Si(100)-(2×1):F with one F per dimer atom, etch step F2(g) → F (on a further Si and a further Si) + F (on a further Si), with the surface's Si-Si parted (the first reaction of F2 near the C-Si back bond of (*Si)CF3; once the site has reacted with 2 F2; C in place of the reacting Si atom), periodic slab with a lateral area of 1.18 nm² by rev-vdW-DF2//r2SCAN+rVV10 (remark: not checked against measurements) -> E_ads of the reactant (negative if bound) -0.11 eV, product energy minus the sum of the isolated reactant energies -5.42 eV
F-covered SiO2(0001) (α-quartz, 9.7 F/nm²), etch step (*O)SiF3 + HF(g) → *OH + SiF4(g) (HF breaking the last Si-O back bond; once the site has reacted with 1 HF), periodic slab with a lateral area of 1.44 nm² by HSE06-D3(BJ)//r2SCAN+rVV10 (remark: not checked against measurements) -> E_ads of the reactant (negative if bound) -0.24 eV, ΔE_rxn with reactants and products at infinite separation -0.10 eV, relative energy of the adsorbed product state (separated reactants = 0) -0.49 eV, energy required to desorb the volatile reaction product 0.40 eV